Calculated properties

NaBa3TaO6 (R-3c) was studied in r2SCAN meta-GGA, where its bulk modulus K equals 93 GPa.

Sn$_2$Hg$_3$Ag$_4$Se$_9$ (P1) was studied in r2SCAN+rVV10, where its bulk modulus K equals 37 GPa.

GaAg$_6$Mg$_2$ (P4$_2$/mnm) was studied in DFT-LDA, where its bulk modulus K equals 109 GPa.

Within r2SCAN meta-GGA, Pd$_2$ThBaP$_2$ (P$\bar{3}$m1) is found to have a bulk modulus K of 94 GPa.

OsNiSb$_6$ (C2/m) was studied in r2SCAN+rVV10, where its bulk modulus K equals 98 GPa.

Within r2SCAN meta-GGA, In$_2$IrEu (Cmcm) is found to have a bulk modulus K of 76 GPa.

Within r2SCAN meta-GGA, TiCdLi$_2$O$_4$ (P4$_1$22) is found to have a bulk modulus K of 118 GPa.

VTa$_2$O$_6$ (P4$_2$/mnm) was studied in GGA-PBEsol, where its bulk modulus K equals 215 GPa.

Ta2PtSe7 (C2/m) was studied in r2SCAN+rVV10, where its bulk modulus K equals 40 GPa.

Ga$_3$ZnNi$_4$ (R3) was studied in r2SCAN meta-GGA, where its bulk modulus K equals 163 GPa.

Within r2SCAN meta-GGA, 6H-perovskite Ir$_2$ScBa$_3$O$_9$ is found to have a bulk modulus K of 141 GPa.

Tl3NbS4 (I-43m) was studied in r2SCAN+rVV10, where its bulk modulus K equals 28 GPa.

Within r2SCAN meta-GGA, Sr7Ti6Ir2MoO24 (P1) is found to have a bulk modulus K of 164 GPa.

Within r2SCAN+rVV10, BaLiAs (P$\bar{6}$m2) is found to have a bulk modulus K of 38 GPa.

ZnPt$_6$Ta (Fm$\bar{3}$m) was studied in r2SCAN meta-GGA, where its bulk modulus K equals 263 GPa.

Within r2SCAN meta-GGA, alpha-CaZn$_2$P$_2$O$_8$ is found to have a bulk modulus K of 68 GPa.

Sc$_3$SbSe$_2$ (P$\bar{3}$m1) was studied in r2SCAN+rVV10, where its bulk modulus K equals 83 GPa.

BiRhCa (Pnma) was studied in GGA-PBEsol, where its bulk modulus K equals 80 GPa.

Within r2SCAN meta-GGA, RbTl$_3$I$_6$O$_{18}$ (P$\bar{1}$) is found to have a bulk modulus K of 29 GPa.

SnCa$_2$Br$_6$ (R$\bar{3}$m) was studied in r2SCAN+rVV10, where its bulk modulus K equals 16 GPa.

CuPt-ordered Ga2AsP (R3m) was studied in r2SCAN+rVV10, where its bulk modulus K equals 82 GPa.

Pd$_6$TiCa (P4/mmm) was studied in r2SCAN meta-GGA, where its bulk modulus K equals 138 GPa.

ordered LaTe$_{0.25}$S$_{0.75}$ (R$\bar{3}$m) was studied in r2SCAN meta-GGA, where its bulk modulus K equals 75 GPa.

Within r2SCAN+U+rVV10, V$_2$MgO$_5$ (Cmcm) is found to have a bulk modulus K of 114 GPa.

Within r2SCAN meta-GGA, La3Pd3Au2 (P-62m) is found to have a bulk modulus K of 88 GPa.

Within r2SCAN meta-GGA, SnPd$_{23}$Sb$_{12}$Te$_{12}$ (R3) is found to have a bulk modulus K of 104 GPa.

InSeS (P21/c) was studied in r2SCAN+rVV10, where its bulk modulus K equals 36 GPa.

Zr2Ge (P-62m) was studied in r2SCAN meta-GGA, where its bulk modulus K equals 127 GPa.

Dy2AuZn16 (R3m) was studied in r2SCAN meta-GGA, where its bulk modulus K equals 99 GPa.

ZnScY (Pnma) was studied in r2SCAN meta-GGA, where its bulk modulus K equals 63 GPa.

V$_2$Sb (P4/nmm) was studied in r2SCAN meta-GGA, where its bulk modulus K equals 53 GPa.

Within r2SCAN meta-GGA, Li2CaSnO4 (I-42m) is found to have a bulk modulus K of 79 GPa.